Simulation summary

[DFT (PBEsol)] CaCuAs in I41md, neutral As antisite on the Cu site (As_Cu), periodic cell with 30 atoms: DOS within ~0.4 eV of EF = 0.270 states/eV per atom
[r2SCAN meta-GGA] PbSnSSe in P2/m, neutral missing Se atom (v_Se), periodic cell with 32 atoms: mean outward NN displacement Δr around the defect = -0.174 Å, maximum displacement of a host atom from its unrelaxed position = 0.455 Å
[r2SCAN+D3(BJ)-ATM] Ag2Cu4BiAsSe8 in Amm2: DOS within ~0.4 eV of EF = 0.415 states/eV per atom, energy relative to the composition-weighted average of AgCu2AsSe4 and AgCu2BiSe4 in their I-42m forms = 11.81 meV per atom
[r2SCAN+D3(BJ)-ATM] CdGa2SiO6 in P-3m1, neutral Cd antisite on the Ga site (Cd_Ga), periodic cell with 40 atoms: total spin moment ms of the cell = 1 μ_B, largest on-site spin moment = 0.227 μ_B
[r2SCAN+rVV10] Li2NiO6I in R3, Ni-site Cu (Cu_Ni), 1 of 4 replaced (remark: doubtful: it includes the strain energy of another functional's geometry): substitutional energy = 0.47 eV
[r2SCAN meta-GGA] Fe2Si in P-3m1, Fe-site vanadium (next to 2 Fe and 6 Si), 1 of 24 replaced (remark: doubtful): DOS within ~0.4 eV of EF = 0.456 states/eV per atom, spin polarisation in the vicinity of the Fermi level = 27.91 %, total spin moment ms of the cell = 25.48 μ_B, largest on-site spin moment = 2.757 μ_B
[r2SCAN+D3(BJ)-ATM] In6GaP4As3 in P1, neutral Ga antisite on the P site (Ga_P) (site 1 of 4), pure-element reservoirs, 28-atom supercell (remark: doubtful: it includes the strain energy of another functional's geometry): ΔEf = 2.30 eV
[WC] AgNi2IO6 in R3, neutral Ni antisite on the Ag site (Ni_Ag), pure-element reservoirs, 40-atom supercell (remark: doubtful: it includes the strain energy of another functional's geometry): ΔEf = -1.07 eV
[DFT (PBEsol)] Mg3Sc12Zr in P4/mmm, Sc-site Cd (Cd_Sc) (site 2 of 5), 1 of 24 replaced: substitutional energy = -0.10 eV
[LAK] PbBiO2Cl in Cmcm, (110) surface, 20.4 Å film: electron affinity = 2.71 eV
[r2SCANh] TiS2 in I41/amd: calculated largest energy gap near the Fermi level = 0.243 eV, calculated E_LUMO − E_HOMO = 0.243 eV; vs measured: TiS2 (P-3m1): band gap 0.2 eV (approximate, degenerate semiconductor)
[HSE06 hybrid DFT] Mg2Sc6N in Fm-3m: calculated bandgap = 0.00 eV